* Ag₂HgSnS₂TeSe (Cm): HISS+SOC energy of mixing from Ag2HgSnS2Se2 and Ag2HgSnS2Te2 in the Fmm2 structure -0.304 meV/atom